According to G0W0@ωB97X-D3(BJ)//ωB97X-D3(BJ), gaseous Ru(allyl)(CO)3 (name: (allyl)tricarbonylruthenium) (remark: not checked against measurements) has a binding energy of occupied level 13 counted down from the HOMO, degenerate levels counted once of 16.6 eV, a binding energy of occupied level 14 counted down from the HOMO, degenerate levels counted once of 18.7 eV, a binding energy of occupied level 15 counted down from the HOMO, degenerate levels counted once of 18.9 eV, a binding energy of occupied level 16 counted down from the HOMO, degenerate levels counted once of 22.0 eV, a binding energy of occupied level 17 counted down from the HOMO, degenerate levels counted once of 25.5 eV and a binding energy of occupied level 18 counted down from the HOMO, degenerate levels counted once of 34.6 eV.

At the G0W0@ωB97X-D3(BJ)//ωB97X-D3(BJ) level, gaseous GeHEt2 (name: diethylhydridogermanium) (remark: not checked against measurements) shows a binding energy of occupied level 13 counted down from the HOMO, degenerate levels counted once of 16.8 eV, a binding energy of occupied level 14 counted down from the HOMO, degenerate levels counted once of 20.4 eV and a binding energy of occupied level 15 counted down from the HOMO, degenerate levels counted once of 24.1 eV.

At the G0W0@ωB97X-D3(BJ)//ωB97X-D3(BJ) level, gaseous SiCl3(NMe2) (name: trichloro(dimethylamino)silane) shows a binding energy of occupied level 13 counted down from the HOMO, degenerate levels counted once of 16.3 eV and a binding energy of occupied level 14 counted down from the HOMO, degenerate levels counted once of 17.9 eV.

At the G0W0@ωB97X-D3(BJ)//ωB97X-D3(BJ) level, gaseous Zr(NMe2) (name: (dimethylamido)zirconium) (remark: not checked against measurements; a ground state's spin is unsure) shows a binding energy of occupied level 13 counted down from the HOMO, degenerate levels counted once of 27.5 eV, a binding energy of occupied level 14 counted down from the HOMO, degenerate levels counted once of 36.2 eV and a binding energy of occupied level 15 counted down from the HOMO, degenerate levels counted once of 37.2 eV.

At the G0W0@ωB97X-D3(BJ)//ωB97X-D3(BJ) level, gaseous Mo(NtBu)2(OH)2 (name: bis(tert-butylimido)dihydroxomolybdenum) (remark: not checked against measurements) shows a binding energy of occupied level 13 counted down from the HOMO, degenerate levels counted once of 15.2 eV, a binding energy of occupied level 14 counted down from the HOMO, degenerate levels counted once of 15.4 eV, a binding energy of occupied level 15 counted down from the HOMO, degenerate levels counted once of 15.6 eV, a binding energy of occupied level 16 counted down from the HOMO, degenerate levels counted once of 16.1 eV, a binding energy of occupied level 17 counted down from the HOMO, degenerate levels counted once of 17.8 eV and a binding energy of occupied level 18 counted down from the HOMO, degenerate levels counted once of 22.4 eV.

According to G0W0@ωB97X-D3(BJ)//ωB97X-D3(BJ), gaseous Ir(allyl) (name: (allyl)iridium) (remark: not checked against measurements) has a binding energy of occupied level 13 counted down from the HOMO, degenerate levels counted once of 25.0 eV.

According to G0W0@ωB97X-D3(BJ)//ωB97X-D3(BJ), gaseous La(iPr-fmd)2 (name: bis(N,N'-diisopropylformamidinato)lanthanum) (remark: not checked against measurements) has a binding energy of occupied level 13 counted down from the HOMO, degenerate levels counted once of 13.1 eV, a binding energy of occupied level 14 counted down from the HOMO, degenerate levels counted once of 13.5 eV, a binding energy of occupied level 15 counted down from the HOMO, degenerate levels counted once of 13.7 eV, a binding energy of occupied level 16 counted down from the HOMO, degenerate levels counted once of 14.4 eV, a binding energy of occupied level 17 counted down from the HOMO, degenerate levels counted once of 15.1 eV and a binding energy of occupied level 18 counted down from the HOMO, degenerate levels counted once of 16.4 eV.

At the G0W0@ωB97X-D3(BJ)//ωB97X-D3(BJ) level, gaseous MoCpCl (name: chloro(cyclopentadienyl)molybdenum) (remark: not checked against measurements) shows a binding energy of occupied level 13 counted down from the HOMO, degenerate levels counted once of 23.2 eV, a binding energy of occupied level 14 counted down from the HOMO, degenerate levels counted once of 23.6 eV and a binding energy of occupied level 15 counted down from the HOMO, degenerate levels counted once of 27.5 eV.

At the G0W0@ωB97X-D3(BJ)//ωB97X-D3(BJ) level, gaseous Ni(OH)(iPr-amd) (name: (N,N'-diisopropylacetamidinato)(hydroxo)nickel) (remark: not checked against measurements) shows a binding energy of occupied level 13 counted down from the HOMO, degenerate levels counted once of 11.4 eV, a binding energy of occupied level 14 counted down from the HOMO, degenerate levels counted once of 11.8 eV, a binding energy of occupied level 15 counted down from the HOMO, degenerate levels counted once of 12.0 eV, a binding energy of occupied level 16 counted down from the HOMO, degenerate levels counted once of 12.1 eV, a binding energy of occupied level 17 counted down from the HOMO, degenerate levels counted once of 12.3 eV and a binding energy of occupied level 18 counted down from the HOMO, degenerate levels counted once of 12.3 eV.

According to G0W0@ωB97X-D3(BJ)//ωB97X-D3(BJ), gaseous Zr(OMe)4(PH3) (name: tetramethoxo(phosphine)zirconium) (remark: not checked against measurements) has a binding energy of occupied level 13 counted down from the HOMO, degenerate levels counted once of 15.1 eV, a binding energy of occupied level 14 counted down from the HOMO, degenerate levels counted once of 21.4 eV, a binding energy of occupied level 15 counted down from the HOMO, degenerate levels counted once of 21.4 eV, a binding energy of occupied level 16 counted down from the HOMO, degenerate levels counted once of 29.4 eV and a binding energy of occupied level 17 counted down from the HOMO, degenerate levels counted once of 36.9 eV.

At the G0W0@ωB97X-D3(BJ)//ωB97X-D3(BJ) level, gaseous MoCl2(CO)3 (name: tricarbonyldichloromolybdenum) (remark: not checked against measurements; a ground state's spin is unsure) shows a binding energy of occupied level 13 counted down from the HOMO, degenerate levels counted once of 19.5 eV, a binding energy of occupied level 14 counted down from the HOMO, degenerate levels counted once of 20.0 eV, a binding energy of occupied level 15 counted down from the HOMO, degenerate levels counted once of 24.4 eV and a binding energy of occupied level 16 counted down from the HOMO, degenerate levels counted once of 35.6 eV.

At the G0W0@ωB97X-D3(BJ)//ωB97X-D3(BJ) level, gaseous SiCl3(NHtBu) (name: (tert-butylamino)trichlorosilane) shows a binding energy of occupied level 13 counted down from the HOMO, degenerate levels counted once of 15.8 eV, a binding energy of occupied level 14 counted down from the HOMO, degenerate levels counted once of 16.6 eV, a binding energy of occupied level 15 counted down from the HOMO, degenerate levels counted once of 17.9 eV and a binding energy of occupied level 16 counted down from the HOMO, degenerate levels counted once of 19.2 eV.

At the G0W0@ωB97X-D3(BJ)//ωB97X-D3(BJ) level, gaseous MoF5(SMe) (name: pentafluoro(methanethiolato)molybdenum) (remark: not checked against measurements) shows a binding energy of occupied level 13 counted down from the HOMO, degenerate levels counted once of 16.1 eV, a binding energy of occupied level 14 counted down from the HOMO, degenerate levels counted once of 16.6 eV, a binding energy of occupied level 15 counted down from the HOMO, degenerate levels counted once of 17.2 eV, a binding energy of occupied level 16 counted down from the HOMO, degenerate levels counted once of 17.7 eV, a binding energy of occupied level 17 counted down from the HOMO, degenerate levels counted once of 17.7 eV and a binding energy of occupied level 18 counted down from the HOMO, degenerate levels counted once of 18.4 eV.

At the G0W0@ωB97X-D3(BJ)//ωB97X-D3(BJ) level, gaseous Pt(acac) (name: (acetylacetonato)platinum) (remark: not checked against measurements) shows a binding energy of occupied level 13 counted down from the HOMO, degenerate levels counted once of 11.7 eV, a binding energy of occupied level 14 counted down from the HOMO, degenerate levels counted once of 12.8 eV, a binding energy of occupied level 15 counted down from the HOMO, degenerate levels counted once of 13.2 eV, a binding energy of occupied level 16 counted down from the HOMO, degenerate levels counted once of 13.9 eV, a binding energy of occupied level 17 counted down from the HOMO, degenerate levels counted once of 14.0 eV and a binding energy of occupied level 18 counted down from the HOMO, degenerate levels counted once of 14.4 eV.

At the G0W0@ωB97X-D3(BJ)//ωB97X-D3(BJ) level, gaseous SiMe3(OAc) (name: (acetato)trimethylsilane) shows a binding energy of occupied level 13 counted down from the HOMO, degenerate levels counted once of 16.1 eV, a binding energy of occupied level 14 counted down from the HOMO, degenerate levels counted once of 16.3 eV, a binding energy of occupied level 15 counted down from the HOMO, degenerate levels counted once of 16.7 eV and a binding energy of occupied level 16 counted down from the HOMO, degenerate levels counted once of 19.7 eV.

According to G0W0@ωB97X-D3(BJ)//ωB97X-D3(BJ), gaseous Ti(NH2)(NMe2) (name: amido(dimethylamido)titanium) (remark: not checked against measurements; a structure keeps a stray imaginary mode) has a binding energy of occupied level 13 counted down from the HOMO, degenerate levels counted once of 19.8 eV, a binding energy of occupied level 14 counted down from the HOMO, degenerate levels counted once of 22.9 eV, a binding energy of occupied level 15 counted down from the HOMO, degenerate levels counted once of 25.0 eV and a binding energy of occupied level 16 counted down from the HOMO, degenerate levels counted once of 27.1 eV.

According to G0W0@ωB97X-D3(BJ)//ωB97X-D3(BJ), gaseous LaCl2(SMe) (name: dichloro(methanethiolato)lanthanum) (remark: not checked against measurements) has a binding energy of occupied level 13 counted down from the HOMO, degenerate levels counted once of 27.0 eV and a binding energy of occupied level 14 counted down from the HOMO, degenerate levels counted once of 27.1 eV.

At the G0W0@ωB97X-D3(BJ)//ωB97X-D3(BJ) level, gaseous GeFBr2 (name: dibromofluorogermyl radical) (remark: not checked against measurements) shows a binding energy of occupied level 13 counted down from the HOMO, degenerate levels counted once of 24.6 eV, a binding energy of occupied level 14 counted down from the HOMO, degenerate levels counted once of 25.1 eV and a binding energy of occupied level 15 counted down from the HOMO, degenerate levels counted once of 36.3 eV.

According to G0W0@ωB97X-D3(BJ)//ωB97X-D3(BJ), gaseous MoSCl3 (name: trichlorosulfidomolybdenum) (remark: not checked against measurements) has a binding energy of occupied level 13 counted down from the HOMO, degenerate levels counted once of 25.1 eV.

According to G0W0@ωB97X-D3(BJ)//ωB97X-D3(BJ), gaseous CuH(hfac) (name: (hexafluoroacetylacetonato)hydridocopper) (remark: not checked against measurements) has a binding energy of occupied level 13 counted down from the HOMO, degenerate levels counted once of 14.7 eV, a binding energy of occupied level 14 counted down from the HOMO, degenerate levels counted once of 15.0 eV, a binding energy of occupied level 15 counted down from the HOMO, degenerate levels counted once of 15.2 eV, a binding energy of occupied level 16 counted down from the HOMO, degenerate levels counted once of 15.2 eV, a binding energy of occupied level 17 counted down from the HOMO, degenerate levels counted once of 15.3 eV and a binding energy of occupied level 18 counted down from the HOMO, degenerate levels counted once of 15.5 eV.

According to G0W0@ωB97X-D3(BJ)//ωB97X-D3(BJ), gaseous Ir(C5Me5) (name: (pentamethylcyclopentadienyl)iridium) (remark: not checked against measurements; a ground state's spin is unsure) has a binding energy of occupied level 13 counted down from the HOMO, degenerate levels counted once of 12.1 eV, a binding energy of occupied level 14 counted down from the HOMO, degenerate levels counted once of 13.0 eV, a binding energy of occupied level 15 counted down from the HOMO, degenerate levels counted once of 13.3 eV, a binding energy of occupied level 16 counted down from the HOMO, degenerate levels counted once of 14.0 eV, a binding energy of occupied level 17 counted down from the HOMO, degenerate levels counted once of 14.6 eV and a binding energy of occupied level 18 counted down from the HOMO, degenerate levels counted once of 14.7 eV.

At the G0W0@ωB97X-D3(BJ)//ωB97X-D3(BJ) level, gaseous YCp2(SiH3) (name: bis(cyclopentadienyl)(silyl)yttrium) (remark: not checked against measurements) shows a binding energy of occupied level 13 counted down from the HOMO, degenerate levels counted once of 26.9 eV and a binding energy of occupied level 14 counted down from the HOMO, degenerate levels counted once of 31.8 eV.

According to G0W0@ωB97X-D3(BJ)//ωB97X-D3(BJ), gaseous MnCp(NH2) (name: amido(cyclopentadienyl)manganese) (remark: not checked against measurements) has a binding energy of occupied level 13 counted down from the HOMO, degenerate levels counted once of 13.5 eV, a binding energy of occupied level 14 counted down from the HOMO, degenerate levels counted once of 13.8 eV, a binding energy of occupied level 15 counted down from the HOMO, degenerate levels counted once of 13.9 eV, a binding energy of occupied level 16 counted down from the HOMO, degenerate levels counted once of 13.9 eV, a binding energy of occupied level 17 counted down from the HOMO, degenerate levels counted once of 15.1 eV and a binding energy of occupied level 18 counted down from the HOMO, degenerate levels counted once of 15.3 eV.

At the G0W0@ωB97X-D3(BJ)//ωB97X-D3(BJ) level, gaseous OsOCl3 (name: trichlorooxoosmium) (remark: not checked against measurements) shows a binding energy of occupied level 13 counted down from the HOMO, degenerate levels counted once of 15.4 eV, a binding energy of occupied level 14 counted down from the HOMO, degenerate levels counted once of 16.0 eV, a binding energy of occupied level 15 counted down from the HOMO, degenerate levels counted once of 16.0 eV, a binding energy of occupied level 16 counted down from the HOMO, degenerate levels counted once of 16.1 eV, a binding energy of occupied level 17 counted down from the HOMO, degenerate levels counted once of 25.4 eV and a binding energy of occupied level 18 counted down from the HOMO, degenerate levels counted once of 25.8 eV.

At the G0W0@ωB97X-D3(BJ)//ωB97X-D3(BJ) level, gaseous Pd(allyl)F (name: (allyl)fluoropalladium) (remark: not checked against measurements) shows a binding energy of occupied level 13 counted down from the HOMO, degenerate levels counted once of 17.8 eV, a binding energy of occupied level 14 counted down from the HOMO, degenerate levels counted once of 20.0 eV, a binding energy of occupied level 15 counted down from the HOMO, degenerate levels counted once of 23.1 eV, a binding energy of occupied level 16 counted down from the HOMO, degenerate levels counted once of 26.7 eV and a binding energy of occupied level 17 counted down from the HOMO, degenerate levels counted once of 32.3 eV.

At the G0W0@ωB97X-D3(BJ)//ωB97X-D3(BJ) level, gaseous Co(SiCl3)(CO)2 (name: dicarbonyl(trichlorosilyl)cobalt) (remark: not checked against measurements; a ground state's spin is unsure) shows a binding energy of occupied level 13 counted down from the HOMO, degenerate levels counted once of 11.6 eV, a binding energy of occupied level 14 counted down from the HOMO, degenerate levels counted once of 11.6 eV, a binding energy of occupied level 15 counted down from the HOMO, degenerate levels counted once of 12.1 eV, a binding energy of occupied level 16 counted down from the HOMO, degenerate levels counted once of 12.2 eV, a binding energy of occupied level 17 counted down from the HOMO, degenerate levels counted once of 12.2 eV and a binding energy of occupied level 18 counted down from the HOMO, degenerate levels counted once of 12.3 eV.

According to G0W0@ωB97X-D3(BJ)//ωB97X-D3(BJ), gaseous ZrCpBr (name: bromo(cyclopentadienyl)zirconium) (remark: not checked against measurements) has a binding energy of occupied level 13 counted down from the HOMO, degenerate levels counted once of 23.0 eV, a binding energy of occupied level 14 counted down from the HOMO, degenerate levels counted once of 27.4 eV, a binding energy of occupied level 15 counted down from the HOMO, degenerate levels counted once of 35.5 eV and a binding energy of occupied level 16 counted down from the HOMO, degenerate levels counted once of 36.6 eV.

According to G0W0@ωB97X-D3(BJ)//ωB97X-D3(BJ), gaseous SiPh(OMe)3 (name: trimethoxy(phenyl)silane) has a binding energy of occupied level 13 counted down from the HOMO, degenerate levels counted once of 15.2 eV, a binding energy of occupied level 14 counted down from the HOMO, degenerate levels counted once of 15.6 eV, a binding energy of occupied level 15 counted down from the HOMO, degenerate levels counted once of 15.9 eV, a binding energy of occupied level 16 counted down from the HOMO, degenerate levels counted once of 16.5 eV, a binding energy of occupied level 17 counted down from the HOMO, degenerate levels counted once of 17.2 eV and a binding energy of occupied level 18 counted down from the HOMO, degenerate levels counted once of 17.9 eV.

At the G0W0@ωB97X-D3(BJ)//ωB97X-D3(BJ) level, gaseous WF3(OH) (name: trifluoro(hydroxo)tungsten) (remark: not checked against measurements) shows a binding energy of occupied level 13 counted down from the HOMO, degenerate levels counted once of 36.3 eV and a binding energy of occupied level 14 counted down from the HOMO, degenerate levels counted once of 37.1 eV.

At the G0W0@ωB97X-D3(BJ)//ωB97X-D3(BJ) level, gaseous YEt2(NH2) (name: amidodiethylyttrium) (remark: not checked against measurements) shows a binding energy of occupied level 13 counted down from the HOMO, degenerate levels counted once of 24.7 eV and a binding energy of occupied level 14 counted down from the HOMO, degenerate levels counted once of 31.3 eV.

At the G0W0@ωB97X-D3(BJ)//ωB97X-D3(BJ) level, gaseous n-C3F7OCF=CF2 (name: perfluoro(propyl vinyl ether)) (remark: not checked against measurements) shows a binding energy of occupied level 13 counted down from the HOMO, degenerate levels counted once of 20.7 eV, a binding energy of occupied level 14 counted down from the HOMO, degenerate levels counted once of 21.1 eV, a binding energy of occupied level 15 counted down from the HOMO, degenerate levels counted once of 21.6 eV, a binding energy of occupied level 16 counted down from the HOMO, degenerate levels counted once of 21.8 eV, a binding energy of occupied level 17 counted down from the HOMO, degenerate levels counted once of 22.5 eV and a binding energy of occupied level 18 counted down from the HOMO, degenerate levels counted once of 23.3 eV.

At the G0W0@ωB97X-D3(BJ)//ωB97X-D3(BJ) level, gaseous AlH(NHtBu) (name: (tert-butylamido)hydridoaluminium) (remark: not checked against measurements) shows a binding energy of occupied level 13 counted down from the HOMO, degenerate levels counted once of 15.7 eV, a binding energy of occupied level 14 counted down from the HOMO, degenerate levels counted once of 16.1 eV, a binding energy of occupied level 15 counted down from the HOMO, degenerate levels counted once of 18.4 eV, a binding energy of occupied level 16 counted down from the HOMO, degenerate levels counted once of 22.4 eV, a binding energy of occupied level 17 counted down from the HOMO, degenerate levels counted once of 24.0 eV and a binding energy of occupied level 18 counted down from the HOMO, degenerate levels counted once of 27.2 eV.